DFT results

| formula | symmetry | system | theory | remark | result |
|---|---|---|---|---|---|
| 4H-silicon carbide | - | Mn interstitial | r2SCAN with HSE06 band edges | a lower state may be missing; less sure for a partly filled d or f shell; the host's gap may be too narrow | ε(2+/+) − Ev 0.98 eV; Ec − ε(2+/+) 2.15 eV |
| HfZrO₄ (HZO) | P-1 | Si-on-O substitution, at the 2i position of the ordered alloy, a site surrounded by 1 Hf, 2 Zr and 1 O atoms at 2.20 Å on average | r2SCAN with HSE06 band edges | the host's gap may be too narrow | ε(2+/0) − Ev 4.19 eV; Ec − ε(2+/0) 1.19 eV; ε(0/2−) − Ev 4.56 eV; Ec − ε(0/2−) 0.82 eV |
| I-for-Te substitution in a freestanding 2H-phase MoTe₂ monolayer | - | - | DFT-HSE06 | such values missed their lab check | ε(+/0) − Ev 0.84 eV; Ec − ε(+/0) 0.73 eV; (+1/0) charge transition level relative to the vacuum level -4.38 eV; ε(0/−) − Ev 1.41 eV; Ec − ε(0/−) 0.16 eV; (0/-1) charge transition level relative to the vacuum level -3.81 eV |
| B3 aluminum arsenide | - | complex formed by the As vacancy and a H interstitial, most stable geometry for each charge state | DFT-HSE06 | not checked against measurements | ε(2+/0) − Ev 0.88 eV; pressure coefficient of ε(+2/0) − EV -81 meV/GPa; d[EC − ε(+2/0)]/dP 60 meV/GPa |
| monoclinic HfO2 | P21/c | interstitial Mn | r2SCAN with HSE06 band edges | a lower state may be missing; less sure for a partly filled d or f shell; an unsure finite-size correction; the host's gap may be too narrow | ε(3+/2+) − Ev 2.17 eV; Ec − ε(3+/2+) 3.51 eV |
| an adatom of O on free-standing monolayer 1T-HfSe2 | - | - | dielectric-dependent range-separated hybrid r2SCAN | the same atoms are lower as another defect; no stable state was found at the charge between them; such values missed their lab check | ε(0/2−) − Ev 1.81 eV; Ec − ε(0/2−) 0.24 eV; (0/-2) charge transition level relative to the vacuum level -4.68 eV |
| Ti_Pt defect in a free-standing 1T-PtSe₂ monolayer | - | - | DFT-HSE06 | such values missed their lab check | ε(+/0) − Ev -0.07 eV; Ec − ε(+/0) 2.04 eV; (+1/0) charge transition level relative to the vacuum level -6.20 eV; ε(0/−) − Ev 1.68 eV; Ec − ε(0/−) 0.30 eV; (0/-1) charge transition level relative to the vacuum level -4.45 eV |
| cubic perovskite strontium titanium oxide | - | Mg interstitial | r2SCAN with HSE06 band edges + a hydrogenic model with r2SCAN's band mass | a lower state may be missing; the host's gap is unsure | ε(2+/+) − Ev 3.33 eV; Ec − ε(2+/+) 0.00 eV; ε(+/0) − Ev 3.33 eV; Ec − ε(+/0) 0.00 eV |
| Ta₃N₅ (tantalum(V) nitride) | Cmcm | Mo interstitial | DFT-HSE06 | a lower state may be missing; less sure for a partly filled d or f shell; a charge may not be stable; this method missed its lab check | ε(5+/4+) − Ev 0.74 eV; Ec − ε(5+/4+) 1.53 eV; ε(2+/+) − Ev 1.84 eV; Ec − ε(2+/+) 0.43 eV; ε(+/0) − Ev 1.99 eV; Ec − ε(+/0) 0.28 eV |
| molybdenum interstitial in amorphous GeO₂ | - | average of the lowest-energy sites of the cells | DFT-r2SCAN | not checked against measurements; a learned potential made the glass | ε(3+/2+) − Ev 1.25 eV; ε(2+/+) − Ev 1.71 eV; ε(+/0) − Ev 3.07 eV |
| B1 magnesia | - | C-on-O substitution | DFT-HSE06 | a charge may not be stable; an unsure finite-size correction; the carriers may be the host's own; the host's gap may be too narrow | ε(6+/4+) − Ev 0.14 eV; Ec − ε(6+/4+) 6.40 eV |
| Al7 Ga1 N8 | Cm | Cr-on-Al substitution, chemically ordered alloy, 4b site, 4 N neighbors, mean bond length 1.89 Å | G₀W₀@r2SCAN + r2SCAN relaxation energies | less sure for a partly filled d or f shell; a charge may not be stable; an unsure finite-size correction; the host's gap may be too narrow; not converged with the cell's size; not checked against measurements | ε(3+/2+) − Ev 0.29 eV |
| zinc-blende InP | F-43m | interstitial C | DD-RSH-CAM | a lower state may be missing; this method missed its lab check | ε(2+/+) − Ev 0.36 eV; Ec − ε(2+/+) 1.09 eV; ε(+/0) − Ev 0.91 eV; Ec − ε(+/0) 0.54 eV |
| alpha-aluminium oxide | R-3c | Au interstitial, spin magnetic moments of 0 and 1 μB in charge states +3 and +2, respectively, metastable in charge state +2 | HISS | the same atoms are lower as another defect; this method missed its lab check | ε(3+/2+) − Ev 2.69 eV; Ec − ε(3+/2+) 6.76 eV |
| YAG (yttrium aluminum garnet) | - | N-on-O substitution | DD-RSH-CAM | the host's gap may be too wide; this method missed its lab check | ε(4+/+) − Ev 2.88 eV; Ec − ε(4+/+) 5.21 eV; ε(+/0) − Ev 2.92 eV; Ec − ε(+/0) 5.17 eV; ε(0/−) − Ev 4.08 eV; Ec − ε(0/−) 4.01 eV |
| beta-silicon nitride | P6₃/m | complex formed by a Ge-on-Si substitution and the N vacancy, 3-fold Si-coordinated N site, mean distance 1.74 Å, total magnetic moment 1 μB for q = -2 and 0 μB for q = -3, metastable configuration for q = -3 | DD-r2SCAN | - | ε(2−/3−) − Ev 5.54 eV; Ec − ε(2−/3−) 1.41 eV |